crystal; space group; system; theory; result; experimental value
AlSb; F-43m; -; PET-OMAD-S (machine-learned potential); "Hill shear modulus 29.35 GPa; Hill Young's modulus E_H 73.01 GPa; elastic stiffness c11 74.40 GPa; elastic stiffness c12 34.00 GPa; elastic stiffness c44 37.71 GPa; Poisson's ratio (Voigt–Reuss–Hill average) 0.244"; shear modulus = 32.5 GPa (isotropic average), Young's modulus = 83 GPa (polycrystal, 298 K), C11 = 87.7 GPa (cubic), C12 = 43.41 GPa (single crystal, 298 K), C44 = 41 GPa, Poisson's ratio = 0.26 (polycrystal, 298 K)
Sn2Pt2S3Se5; Pm; sheet, 1 layer; HSE06@PBE; calculated minimum direct energy gap 2.169 eV; -